bare Co(0001), surface Co atom (bonded to 9 Co, and to F of the adsorbate; 0.1 Å above the adsorbate-free surface's top heavy atom; one of 3 alike) beside adsorbed atomic F, coverage 1.19 per nm²; r²SCAN ΔSCF on r²SCAN+rVV10 geometries (remark: its lab check passed, but had no case like this; about the mean of a spin-split line); ΔE_B(Co 2p3/2) relative to the substrate line -0.11 eV; initial-state component of the Co 2p3/2 binding energy shift with respect to the substrate line -0.15 eV; Co 2p3/2 final-state shift vs. the substrate line 0.04 eV